Simulation summary

compound	symmetry	system	theory	remark	result
corundum (aluminum oxide)	-	hydrogen-vacancy pair (H_i–Va_Al), most favourable atomic arrangement for each defect charge	hybrid DFT (HSE06)	the spin is unsure; the supercell may bias an open shell's anisotropy; not checked against measurements	dE_f/dε for biaxial strain in the (001) plane, tension positive, q = 0 -48 meV/%; rate of change of the formation energy with uniaxial-stress tensile strain along [100], q = 0, lowest value over orientations -26 meV/%; rate of change of the formation energy with uniaxial-stress tensile strain along [100], q = 0, highest value over orientations 0 meV/%
HfO2	Pca21	C on O's site, in its lowest form at each charge	hybrid DFT (HSE06)	the supercell may bias an open shell's anisotropy; not checked against measurements	linear strain dependence of the formation energy under in-plane biaxial tension on (001), defect charge -1, Fermi level pinned at the valence band edge -164 meV/%; formation energy strain slope, uniaxial tension ∥ [100], q = -1, EF − E_VBM = 0 -41 meV/%